First-principles data

DFT (r2SCAN) predicts that As1 Ca1 Hg1 [P1̄] has a D_calc of 6.798 g/cm³, a mean nearest-neighbour (NN) spacing of 2.807 Å and a mean bond length at the Hg site for 4-fold coordination of 2.816 Å.
hybrid DFT (HSE06) gives Mg1 O6 Sc2 Si1 [R3̄] a calculated direct gap Eg,dir of 6.647 eV.
DFT (r2SCAN) predicts that Ag2 P1 Rb1 S4 [I4̄2m] (cell parameters taken from Na₂RbPS₄) (remark: without LO-TO splitting) has a highest phonon wavenumber at q = 0 (without LO–TO splitting) of 489 cm⁻¹.
hybrid DFT (HSE06) predicts that Al2 As3 B4 Sb3 [P3m1] (cell parameters taken from Ga₂B₄As₃Sb₃) has a calculated band gap Eg of 1.05 eV.